Simulation summary

| compound | space group | system | theory | remark | defect formation energy [eV] |
|---|---|---|---|---|---|
| Na$_{2}$LiF$_{3}$ | P-3m1 | V$_\text{Na}^{0}$ center, 24-site supercell, all Δμ = 0 relative to the elemental phases | LDA | doubtful: it includes the strain energy of another functional's geometry | 6.44 |
| TiSn$_{3}$S$_{8}$ | R-3m | H$_\text{i}^{0}$ center, 24-site supercell, all Δμ = 0 relative to the elemental phases | MACE-MPA-0 (machine-learned potential) | - | -0.13 |
| β-Sn3N4 | P63/m | neutral N vacancy (site 2 of 2), 28-atom cell, N-rich | MACE-MPA-0 (machine-learned potential) | - | 0.43 |
| Ga4As3Sb | R3m | neutral As vacancy (site 2 of 3), 32-atom cell, from the pure elements | MACE-MPA-0 (machine-learned potential) | - | 2.58 |